Task: estimate the LDA result for orthorhombic Nb$_2$Mo$_3$Si (space group No. 65) (remark: doubtful: it includes the strain energy of another functional's geometry).
Answer: energy of mixing from Nb5Si and Mo5Si in the Cmmm structure -42.28 meV/atom